First-principles data

transition-state theory on rev-vdW-DF2//r2SCAN+rVV10 gives the etch step (*Ge)GeCl3 + Br(g) → *Ge• + GeBrCl3(g) (Br• breaking the last Ge-Ge back bond; once the site has reacted with 2 Cl2) on Ge(100)-(2×1) passivated with one Cl per dimer atom (two per dimer) (surface unit cell of 1.28 nm²) (remark: r2SCAN+rVV10 missed its lab check on barriers; includes the strain of a crowded layer; semilocal DFT tends to lower or remove radicals' barriers; without the halogen atom's spin-orbit coupling) a log10 of the rate of crossing the barrier in s⁻¹ (from the gas at 1 Torr, per free site, 25 °C) of 4.8, a log10 of the rate of crossing the barrier in s⁻¹ (from the gas at 1 Torr, per free site, 250 °C) of 4.5 and a log10 of the rate of crossing the barrier in s⁻¹ (from the gas at 1 Torr, per free site, 600 °C) of 4.4.
transition-state theory on RPBE//r2SCAN+rVV10 predicts that the reaction O-Sn(NMe2)3* + H2 → O-SnH(NMe2)2* + HNMe2 (co-reactant's ligand exchange; following O-H* + Sn(NMe2)4 → O-Sn(NMe2)3* + HNMe2; the grafted Sn is bonded to one O of the surface) on (101)-oriented alpha-cristobalite SiO₂ with a silanol number of 4.9 OH/nm2 (all single silanols) (1.63 nm² surface cell) (remark: r2SCAN+rVV10 missed its lab check on barriers) has a log10 of the rate of crossing the barrier in s⁻¹ (from the gas at 1 Torr, per free site, 100 °C) of -10.8, a log10 of the rate of crossing the barrier in s⁻¹ (from the gas at 1 Torr, per free site, 200 °C) of -7.7, a log10 of the rate of crossing the barrier in s⁻¹ (from the gas at 1 Torr, per free site, 300 °C) of -5.7 and a log10 of the rate of crossing the barrier in s⁻¹ (from the gas at 1 Torr, per free site, 400 °C) of -4.3.